crystal  case  functional  remark  log10 of the uptake rate ratio of Ru(0001) to AlN at 150 °C  log10 of the uptake rate ratio of Ru(0001) to AlN at 250 °C
uncovered Ru(0001) vs. AlN(0001) with fractional coverages of 0.75 for NH$_{2}$ and 0.25 for NH$_{3}$ on the outermost Al sites  initial uptake of bis(ethylcyclopentadienyl)ruthenium after the inhibitor butylphosphonic acid (100 Pa; a layer with a one-molecule gap in each cell wherever it stays), at 10 Pa precursor  transition-state theory on r²SCAN+rVV10 (no better than guessing on published processes)  this method missed its lab check on sticking probabilities; first steps on ideal surfaces, not a film's selectivity; this approach missed its lab check on selectivity; uptake on AlN may be too low; uptake on Ru(0001) is rough  16.9  13.5